First-principles data

With r²SCAN+D3(BJ)-ATM, we obtain for the (010) intermetallic SrMgAgAl2 surface (Imm2) (9.0 Å thin film) an electron work function of 3.32 eV.
Calculations on the (110) intermetallic MgSc3Ni2 surface (P4/mmm) (4.4 Å thin film) with r²SCAN+rVV10 yield an electron work function of 3.31 eV.
Calculations on the Va_V^× defect in intermetallic MgVRu2 (P4/mmm) (32-atom host supercell, chemical potentials taken from the elemental phases) with PET-OMat-S (machine-learned potential) yield an energy of formation of 4.05 eV.
Calculations on the (11-20) surface of HfZrB4 (P6/mmm) (4.7 Å film) with HSE06 hybrid DFT yield a calculated bandgap of 0.00 eV.
Calculations on the Hf_Sr defect in α-strontium metatantalate (1 of 4 replaced) with N12 yield a total spin magnetic moment of the cell of 0.003 Bohr magnetons and a largest local magnetic moment (spin contribution) of 0.000 Bohr magnetons.
With HSE06 hybrid DFT, we obtain for ordered Mg0.5Zn0.5Pb3S4 (P-1) (remark: doubtful: it includes the strain energy of another functional's geometry) a mixing enthalpy with respect to C2/m MgPb3S4 and C2/m ZnPb3S4 of 1.018 meV atom⁻¹.
Calculations on intermetallic NbCu2 (P6/mmm) with r2SCAN meta-GGA yield an electronic DOS in a window of about ±0.2 eV centered on the Fermi energy of 0.276 states/eV per atom and a mean Fermi velocity ⟨vF⟩ of 5.796 10⁵ m/s.
With HSE06 hybrid DFT, we obtain for a (101)-cut slab of vanadium molybdenum silicide (VMo4Si3) (≈11-Å-thick layer, indices in the ordered crystal's lattice basis) an electron work function of 4.32 eV.
With r2SCAN meta-GGA, we obtain for a (110)-oriented surface of V3S4 (trivanadium tetrasulfide) (C2/m) (15.3 Å thin film) (remark: not the ground state; doubtful) an electron work function of 4.96 eV.
Calculations on the (100) intermetallic Rh2AgGa2 surface (P4/mbm) (14.2 Å thin film) with r2SCAN meta-GGA yield an average nearest-neighbor distance ⟨dNN⟩ of 2.548 Å, a film thickness (nucleus to nucleus) of 12.78 Å and a closest atom–atom distance of 2.471 Å.
With HSEsol, we obtain for P substituting for Se (site 3 of 4) in a sheet of VPtSe4 (12.5% P) (remark: doubtful) an ionisation energy of 5.42 eV.
With optB86b-vdW, we obtain for the v_Mo^× defect (next to 4 Se and 2 Te) in TaMoSe3Te (Pmm2) (supercell of 24 atoms) (remark: doubtful: the cells may differ in a second way, such as a distortion that only some of them made, so their differences needn't come from the stated change) an electronic DOS in a window of about ±0.4 eV centered on the Fermi energy of 0.451 states/eV per atom.
With WC, we obtain for CrP (chromium phosphide) (I4_1md) a calculated bandgap of 0.00 eV.
With HSE06+D3(BJ), we obtain for the v_O^× defect (site 2 of 2) in α-CuP2O4H4 (supercell of 44 atoms) (remark: doubtful) a calculated width of the largest electronic gap close to EF of 3.087 eV.
With HSE06 hybrid DFT, we obtain for the v_Ga^× defect (8-fold site) in intermetallic Hf3Cu6Ga5 (C2/m) (supercell of 28 atoms) an electronic DOS in a window of about ±0.4 eV centered on the Fermi energy of 0.319 states/eV per atom.
Calculations on zirconium germanide (ZrGe3) (Cmcm) with PBEsol+D3(BJ) yield a VRH shear modulus G of 73.72 GPa, a polycrystalline Young's modulus (Hill) of 183.9 GPa, a polycrystalline Poisson's ratio ν (Hill average) of 0.247, an aggregate compressional wave velocity VP of 5.438 km/s, an aggregate shear-wave velocity VS of 3.152 km/s and an elastic Debye temperature θD of 402.7 K.
Calculations on the Ir_Ru defect in intermetallic WRuNi2 (P4/mmm) (1 of 8 replaced) with r2SCAN meta-GGA yield a cell length a of 3.640 Å, a cell parameter along the c axis of 3.780 Å, an average nearest-neighbor distance at the 12-coordinate dopant site of 2.613 Å and a relative variation of the volume per atom of 0.251 %.
Calculations on a (001)-oriented surface of titanium chromium nitride (Ti3Cr2N5) (Immm) (7.3 Å thin film) with r2SCAN meta-GGA yield an average nearest-neighbor distance ⟨dNN⟩ of 2.025 Å, a film thickness (nucleus to nucleus) of 5.896 Å and a closest atom–atom distance of 1.979 Å.
With HSE06 hybrid DFT, we obtain for intermetallic Ba3Ag2Sn2 (C2/m) an electronic DOS in a window of about ±0.2 eV centered on the Fermi energy of 0.486 states/eV per atom.
Calculations on intermetallic Rh3Pt (I4/mmm) with r2SCAN meta-GGA yield a cell volume per atom of 14.1 A^3/atom.
Calculations on the Ga_Au defect (site 1 of 2) in intermetallic YAu3 (Pmmn) (1 of 24 replaced) with r²SCAN+SOC yield an electronic DOS in a window of about ±0.4 eV centered on the Fermi energy of 0.353 states/eV per atom.
Calculations on a 2D sheet of HfSSe (Cm) (N = 2 layers) with vdW-DF3-opt2 yield an energy of cleavage of 0.34 J m-2.
Calculations on the (101) intermetallic Ta4W5 surface (I4/mmm) (9.1 Å thin film) with GGA-PBEsol yield an electron work function of 4.05 eV.
Calculations on barium indium telluride (Ba2InTe4) (P2_1/m) with DFT-LDA (remark: doubtful: it includes the strain energy of another functional's geometry) yield a heat of formation of -1.09 eV/atom.
With GGA-PBEsol, we obtain for the (010) ordered NaCl0.8Br0.2 surface (C2/m) (6.0 Å thin film) a calculated smallest valence-to-conduction band gap at the same k-point of 3.884 eV.
With HSE12s, we obtain for the (101) surface of TaPd5Al4 (P4/mmm) (11.6 Å film) an electronic DOS in a window of about ±0.2 eV centered on the Fermi energy of 0.418 states/eV per atom.
With GGA-PBEsol, we obtain for a neutral Pd vacancy (site 2 of 4) in Ba2Pd3As3 (Immm) (32-atom cell, from the pure elements) an energy of formation of 1.03 eV.
With r2SCAN meta-GGA, we obtain for the (101) surface of Sc5ZrAu4 (P4/mmm) (9.8 Å film) a surface formation energy of 1.55 J m-2.
Calculations on a (110)-oriented surface of gold oxide (AuO) (P2_1/c) (7.8 Å thin film) with HISS yield an electron affinity of 6.45 eV.
Calculations on the (0001) intermetallic CoNi3Cu2 surface (P-3m1) (6.1 Å thin film) with GGA-PBEsol yield an electron work function of 5.31 eV.
Calculations on intermetallic CoPt2Ni (Pmm2) with PBEsol+DMFT yield a maximum long-time d-shell magnetic moment in the paramagnetic phase of 1.461 Bohr magnetons, a highest instantaneous on-site magnetic moment of the d electrons of 1.868 Bohr magnetons and a quasiparticle mass renormalisation of 2.633.
Calculations on the v_N^× defect (site 1 of 2) in Hf2Nb2CN2 (Imm2) (supercell of 35 atoms) with r2SCAN meta-GGA yield a mean radial displacement of the defect's first coordination shell (positive outward) of 0.055 Å and a maximum change in position of a host atom of 0.069 Å.